Calculated properties

CuMoV2 (P4/mmm)
functional: HSE12s
theoretical band gap: 0.00 eV

B7NP6 (I-4m2)
functional: r2SCAN+rVV10
theoretical band gap: 0.70 eV